{"formula": "Na4VO4", "sg": "I-4", "xc": "PBE", "remark": "doubtful: it includes the strain energy of another functional's geometry", "enthalpy of formation [eV per atom]": -1.84}
{"formula": "Mg3ScAg4", "sg": "Im-3m", "xc": "optB88-vdW", "remark": "doubtful: it includes the strain energy of another functional's geometry", "enthalpy of formation [eV per atom]": -0.23}
{"formula": "3C-SiC", "sg": "F-43m", "xc": "PBE+D4", "enthalpy of formation [eV per atom]": -0.33, "experiment": "formation enthalpy -65.3 kJ/mol, or -0.338 eV/atom (cubic, beta, 298.15 K)"}
{"formula": "KCuVN2", "sg": "P-4m2", "xc": "SevenNet-0 (machine-learned potential)", "enthalpy of formation [eV per atom]": -0.27}
{"formula": "Pb2ZrNbO6", "sg": "I4mm", "xc": "MACE-MPA-0 (machine-learned potential)", "enthalpy of formation [eV per atom]": -2.34}
{"formula": "CdMoCl6", "sg": "R-3m", "xc": "PBE", "remark": "doubtful: it includes the strain energy of another functional's geometry", "enthalpy of formation [eV per atom]": -0.95}
{"formula": "NiZnN2Cl2", "sg": "Amm2", "xc": "rev-vdW-DF2", "enthalpy of formation [eV per atom]": 0.18}
{"formula": "rutile-type MgF2", "xc": "PBE+D4", "enthalpy of formation [eV per atom]": -3.52, "experiment": "formation enthalpy -1124 kJ/mol, or -3.883 eV/atom (rutile)"}
{"formula": "SrCaPt6O8", "sg": "Pm-3", "xc": "PBEsol", "enthalpy of formation [eV per atom]": -1.15}
{"formula": "Sn2V2Te5", "sg": "P-3m1", "xc": "rVV10", "enthalpy of formation [eV per atom]": -0.15}
{"formula": "NbGeO4", "sg": "I-4m2", "xc": "LDA", "enthalpy of formation [eV per atom]": -2.33}
{"formula": "Y2GaAlN4", "sg": "Pmm2", "xc": "PET-MAD-S 1.6 (machine-learned potential)", "enthalpy of formation [eV per atom]": -1.27}
{"formula": "YPt2Sb2", "sg": "I4/mmm", "xc": "PW91", "remark": "doubtful: it includes the strain energy of another functional's geometry", "enthalpy of formation [eV per atom]": -0.56}
{"formula": "Cd2ZnTe3", "sg": "Imm2", "xc": "r²SCAN", "enthalpy of formation [eV per atom]": -0.56}
{"formula": "Mn3Si", "sg": "Fm-3m", "xc": "PBEsol", "remark": "doubtful", "enthalpy of formation [eV per atom]": -0.37, "experiment": "formation enthalpy -137 kJ/mol, or -0.356 eV/atom (298 K)"}
{"formula": "Li2Fe2F7", "sg": "Imm2", "xc": "PBE+U", "enthalpy of formation [eV per atom]": -2.79}